Calculated properties

Mg3Zn3S5Se (space group P3m1), neutral Zn vacancy (site 2 of 3), 48-atom cell by DFT-LDA (remark: doubtful: the moment doesn't fit the electron count, so bands are partly filled on this k-mesh) → net spin moment of the cell 1.647 μB, largest spin moment on one atom 0.413 μB
trigonal elemental selenium, neutral hydrogen interstitial (H_i), 27-atom host supercell by DFT-LDA (remark: doubtful) → net spin moment of the cell 0.333 μB, largest spin moment on one atom 0.069 μB
BeZnSe2 (space group P3m1), Br substituting for Se (next to 3 Be and 1 Zn), 1 in 18 by PBE+D3 (remark: doubtful) → net spin moment of the cell 0.470 μB, largest spin moment on one atom 0.049 μB
Bi2Si3O9 (space group P63/m), Hf substituting for Bi, 1 in 4 by HSE06@PBE (remark: doubtful) → net spin moment of the cell 1 μB